Simulation summary

reaction HF + [BF(OH)3]⁻ = H2O + [BF2(OH)2]⁻ (aqueous, as written), pure water as a continuum only, non-dissociated solutes at 1 mol/L; r2SCAN-D4/SMD//B3LYP-D4 (remark: ωB97M-V favors borates' fluorination far too much, to judge by measurements; the continuum hydrates HF too weakly); Gibbs free energy change for the reaction at 25 °C -56.4 kJ/mol
the reaction Ni(Cp)* → Ni* + (Cp)* on Al/Ni-terminated NiAl(110) precovered with 12.8 Al per nm², 0.94 nm² cell; harmonic transition-state theory on optB88-vdW//rev-vdW-DF2 (remark: the same calculation in rev-vdW-DF2 missed its lab check on clean surfaces' barriers; the barrier may be too high, as the path starts above the reactants' lowest state; the saddle is mainly another motion than the bond's breaking); log10 of the rate constant of the forward reaction in s⁻¹ at 200 °C 3.2; log10 of the rate constant of the forward reaction in s⁻¹ at 300 °C 5.0; log10 of the rate constant of the forward reaction in s⁻¹ at 400 °C 6.2